{"formula": "Cu(dmap)2 adsorbed on Al-terminated θ-CuAl2(001) precovered with 1.6 dmap per nm²", "case": "1.83 nm² cell, dmap: 1-dimethylamino-2-propoxide", "xc": "optB88-vdW//rev-vdW-DF2", "remark": "the same calculation in rev-vdW-DF2 missed its lab check on clean surfaces; the layer rearranges into a higher form than its reference, and a lower one may exist; a bond is so stretched that an adsorbate may be little more than its pieces; the clean surface was searched harder than the layer; it binds differently on the clean surface", "ΔE_ads relative to the clean surface (positive = weaker adsorption) [eV]": 1.09}
{"formula": "BH₂* on Mo(110) at an acac precoverage of 2.3 nm⁻²", "case": "1.75 nm² cell, acac: acetylacetonate", "xc": "optB88-vdW//rev-vdW-DF2", "remark": "the same calculation in rev-vdW-DF2 missed its lab check on clean surfaces; the layer rearranges into a higher form than its reference, and a lower one may exist; the layer has a lower arrangement that the search missed; the clean surface's cell may differ in width", "ΔE_ads relative to the clean surface (positive = weaker adsorption) [eV]": 0.29}
{"formula": "H₂O adsorbed on Ru/Si-terminated CsCl-type RuSi(110) precovered with 14.4 Si per nm²", "case": "0.97 nm² surface supercell", "xc": "RPBE//rev-vdW-DF2", "remark": "the same calculation in rev-vdW-DF2 missed its lab check on clean surfaces; it binds differently on the clean surface", "ΔE_ads relative to the clean surface (positive = weaker adsorption) [eV]": 0.07}
{"formula": "H₂O on CH₂CHCH₂-precovered Ru(0001) (2.9 CH₂CHCH₂/nm²)", "case": "1.02 nm² surface supercell", "xc": "optB88-vdW//rev-vdW-DF2", "remark": "the same calculation in rev-vdW-DF2 missed its lab check on clean surfaces; it binds differently on the clean surface", "ΔE_ads relative to the clean surface (positive = weaker adsorption) [eV]": 0.17}
{"formula": "SiH2I2 adsorbed on Si-terminated MnP-type RhSi(011) (axes b < a < c) precovered with 15.2 F per nm²", "case": "1.58 nm² cell", "xc": "RPBE//rev-vdW-DF2", "remark": "the same calculation in rev-vdW-DF2 missed its lab check on clean surfaces; the surface itself rearranges; the layer rearranges into a lower form than its reference; an adsorbed state may be short-lived; it may split as it lands; the layer has a lower arrangement that the search missed; may include a further rebuilding of the surface; the layer is metastable; it binds differently on the clean surface", "ΔE_ads relative to the clean surface (positive = weaker adsorption) [eV]": -0.13}
{"formula": "SiH3Cl adsorbed on Si-terminated NbSi2(10-12) precovered with 5.2 I per nm²", "case": "1.53 nm² cell", "xc": "optB88-vdW//rev-vdW-DF2", "remark": "the same calculation in rev-vdW-DF2 missed its lab check on clean surfaces; an adsorbed state may be short-lived; it binds differently on the clean surface", "ΔE_ads relative to the clean surface (positive = weaker adsorption) [eV]": 0.28}
{"formula": "H₂ adsorbed on (111)-oriented, Al/Sc-terminated Al₃Sc after predeposition of 16.4 Al atoms per nm²", "case": "1.16 nm² surface supercell", "xc": "optB88-vdW//rev-vdW-DF2", "remark": "the same calculation in rev-vdW-DF2 missed its lab check on clean surfaces; it binds differently on the clean surface", "ΔE_ads relative to the clean surface (positive = weaker adsorption) [eV]": 0.20}
{"formula": "CH3 adsorbed on Rh(111) precovered with 2.5 Me-amd per nm²", "case": "1.57 nm² cell, Me-amd: N,N'-dimethylacetamidinate", "xc": "optB88-vdW//rev-vdW-DF2", "remark": "the same calculation in rev-vdW-DF2 missed its lab check on clean surfaces; the clean surface's cell may differ in width", "ΔE_ads relative to the clean surface (positive = weaker adsorption) [eV]": 0.03}
{"formula": "SiBr₄/Mo₃Si(110) (Si-terminated, Si precoverage 11.8 nm⁻²)", "case": "1.35 nm² surface supercell", "xc": "optB88-vdW//rev-vdW-DF2", "remark": "the same calculation in rev-vdW-DF2 missed its lab check on clean surfaces; it binds differently on the clean surface", "ΔE_ads relative to the clean surface (positive = weaker adsorption) [eV]": 0.02}
{"formula": "atomic H adsorbed on Al-terminated RuAl(100) precovered with 9.3 Al per nm²", "case": "1.07 nm² cell", "xc": "rev-vdW-DF2", "remark": "this method missed its lab check on clean surfaces; the clean surface was searched harder than the layer", "ΔE_ads relative to the clean surface (positive = weaker adsorption) [eV]": 0.11}
{"formula": "AlH3(N(CH3)3) adsorbed on Al-terminated γ-TiAl(110) precovered with 6.6 I per nm²", "case": "1.37 nm² surface supercell", "xc": "RPBE//rev-vdW-DF2", "remark": "the same calculation in rev-vdW-DF2 missed its lab check on clean surfaces; the layer rearranges into a higher form than its reference, and a lower one may exist; it may split as it lands; may include a further rebuilding of the surface; it binds differently on the clean surface", "ΔE_ads relative to the clean surface (positive = weaker adsorption) [eV]": 1.52}
{"formula": "SiH₃Cl/IrSi(011) (b < a < c setting, Si-terminated) with 7.6 Si/nm² preadsorbed", "case": "1.57 nm² surface supercell", "xc": "optB88-vdW//rev-vdW-DF2", "remark": "the same calculation in rev-vdW-DF2 missed its lab check on clean surfaces; an adsorbed state may be short-lived", "ΔE_ads relative to the clean surface (positive = weaker adsorption) [eV]": -0.02}